DFT results

According to DFT-PBEsol, ordered Ba0.5Sr0.5PdP (space group No. 164) has a DOS near EF (about ±0.2 eV) of 0.650 states/eV per atom, an isotropic shear modulus μ (Hill approximation) of 32.24 GPa, an E_VRH of 85.19 GPa, an elastic modulus C11 of 146.0 GPa, an elastic modulus C12 of 89.56 GPa and an elastic modulus C13 of 41.46 GPa.
At the DFT (LDA) level, OsB (space group No. 109) shows a DOS near EF (about ±0.2 eV) of 0.532 states/eV per atom, an average vF of 3.905 10⁵ m/s, a direction-averaged Drude plasma frequency of 5.071 eV, a ħω_p,ab of 5.219 eV, a c-axis unscreened plasma energy of 4.762 eV and a ρ0λ averaged over transport directions of 9.057 10⁻¹⁶ Ω m².
At the rSCAN level, Sr2Al3Zn (space group No. 166) shows a DOS near EF (about ±0.2 eV) of 0.522 states/eV per atom.
According to DFT-r2SCAN, ScAgPb (space group F-43m) has a DOS near EF (about ±0.2 eV) of 0.139 states/eV per atom.
According to vdW-DF-cx, Ta2Nb (space group No. 139) has a DOS near EF (about ±0.2 eV) of 1.353 states/eV per atom and an average vF of 5.022 10⁵ m/s.
At the MS2 level, Ti3Ge (space group No. 139) shows a DOS near EF (about ±0.2 eV) of 0.890 states/eV per atom and an average vF of 2.656 10⁵ m/s.
At the DFT-r2SCAN level, MoNi (space group Pmma) shows a DOS near EF (about ±0.2 eV) of 0.828 states/eV per atom, an average vF of 3.559 10⁵ m/s, a direction-averaged Drude plasma frequency of 5.424 eV and a ρ0λ averaged over transport directions of 7.962 10⁻¹⁶ Ω m².
According to r²SCAN+SOC, YScPd2Ga2 (space group No. 164) has a DOS near EF (about ±0.2 eV) of 0.531 states/eV per atom.
According to DFT-HSE06, Hf2Mo (space group No. 123) has a DOS near EF (about ±0.2 eV) of 1.149 states/eV per atom.
At the DFT (LDA) level, Y4TiAl5 (space group No. 123) shows a DOS near EF (about ±0.2 eV) of 0.529 states/eV per atom, a spin polarization around the Fermi energy of -12.01 % and a largest atomic spin magnetic moment of 0.700 μ_B.
At the optB88-vdW level, V6TaMo (space group No. 123) shows a DOS near EF (about ±0.2 eV) of 1.642 states/eV per atom.
According to DFT-HSE06, Au2TiAl (space group No. 123) has a DOS near EF (about ±0.2 eV) of 0.350 states/eV per atom, a spin polarization around the Fermi energy of 12.05 % and a largest atomic spin magnetic moment of 1.017 μ_B.
At the vdW-DF-cx+U+SOC level, PrIrPt (space group No. 74) (-3% uniaxial strain parallel to [100]) shows a DOS near EF (about ±0.2 eV) of 0.627 states/eV per atom, a largest atomic spin magnetic moment of 1.899 μ_B and a largest single-atom μ_orb (magnitude) of 2.013 μ_B.
According to DFT (LDA), Co2NiGe2 (space group No. 160) has a DOS near EF (about ±0.2 eV) of 0.474 states/eV per atom.
At the LAK level, B19 VPt (space group Pmma) (remark: doubtful: the average over energy may be far from the value at the Fermi level itself, and can even change the other way) shows a DOS near EF (about ±0.2 eV) of 0.981 states/eV per atom.
At the DFT-HSE06 level, Ta8Cu (space group No. 139) shows a DOS near EF (about ±0.2 eV) of 0.669 states/eV per atom.
At the DFT-PBEsol level, BaPdInGa (space group No. 160) shows a DOS near EF (about ±0.2 eV) of 0.728 states/eV per atom, an average vF of 4.171 10⁵ m/s, an isotropic shear modulus μ (Hill approximation) of 21.32 GPa, an E_VRH of 56.36 GPa, an elastic modulus C11 of 94.67 GPa and an elastic modulus C12 of 48.91 GPa.
At the DFT-PBEsol level, HfTa2C2 (space group No. 71) shows a DOS near EF (about ±0.2 eV) of 0.297 states/eV per atom, an isotropic shear modulus μ (Hill approximation) of 144.6 GPa, an E_VRH of 358.6 GPa, a VRH Poisson's ratio of 0.240, a longitudinal sound velocity vl (polycrystalline) of 5.508 km/s and a transverse wave speed cT in a polycrystalline solid of 3.222 km/s.
At the DFT (LDA) level, NbRu2 (space group P-6m2) shows a DOS near EF (about ±0.2 eV) of 1.004 states/eV per atom.
According to optB88-vdW, RuCuGaAl (space group F-43m) (on the lattice of RuPdGaAl) has a DOS near EF (about ±0.2 eV) of 0.468 states/eV per atom and an average vF of 6.203 10⁵ m/s.
At the DFT-HSE06 level, ScMo5 (space group No. 12) ((001)-plane biaxial strain: +1.5%) shows a DOS near EF (about ±0.2 eV) of 0.559 states/eV per atom, an energy relative to the unstrained structure of 9.211 meV atom⁻¹ and a ⟨σ∥⟩ (tension positive) of 5.866 GPa.
According to rMS-RPBEl, VWCu2 (space group No. 65) (cell parameters taken from VWIr2) has a DOS near EF (about ±0.2 eV) of 1.047 states/eV per atom and an average vF of 2.780 10⁵ m/s.
At the DFT-HSE06 level, Zr2PdPt3Al2 (space group No. 156) shows a DOS near EF (about ±0.2 eV) of 0.446 states/eV per atom.
According to mTASK, Fe2CoPtNi2 (space group No. 99) ((110)-plane biaxial strain: -0.8%) has a DOS near EF (about ±0.2 eV) of 0.745 states/eV per atom, a spin polarization around the Fermi energy of -65.53 % and a largest atomic spin magnetic moment of 3.205 μ_B.
According to DFT-PBEsol, Pd5Mg (space group No. 189) (cell parameters taken from Pd5Zn) (remark: doubtful) has a DOS near EF (about ±0.2 eV) of 1.204 states/eV per atom.
According to WC, Li2NaZnF6 (space group No. 225) (remark: doubtful: the average over energy may be far from the value at the Fermi level itself, and can even change the other way) has a DOS near EF (about ±0.2 eV) of 0.826 states/eV per atom.
At the DFT-r2SCAN level, MgPtIn (space group No. 216) shows a DOS near EF (about ±0.2 eV) of 0.426 states/eV per atom, an average vF of 9.334 10⁵ m/s, a direction-averaged Drude plasma frequency of 7.217 eV and a ρ0λ averaged over transport directions of 9.828 10⁻¹⁶ Ω m².
According to AM05, Ru2Al3 (space group No. 164) has a DOS near EF (about ±0.2 eV) of 0.372 states/eV per atom.
According to DFT-PBEsol, Pb3ZnSeTe3 (space group Pm) (on the lattice of Hg3ZnSeTe3) has a DOS near EF (about ±0.2 eV) of 0.214 states/eV per atom.
According to WC, Nb2WSi6 (space group No. 21) (cell parameters taken from V2WSi6) has a DOS near EF (about ±0.2 eV) of 0.326 states/eV per atom.
According to DFT-HSE06, ScNi5 (space group No. 65) has a DOS near EF (about ±0.2 eV) of 0.260 states/eV per atom, a spin polarization around the Fermi energy of -25.10 % and a largest atomic spin magnetic moment of 0.894 μ_B.
According to DFT (LDA), SrAl (space group No. 194) (remark: doubtful) has a DOS near EF (about ±0.2 eV) of 0.567 states/eV per atom.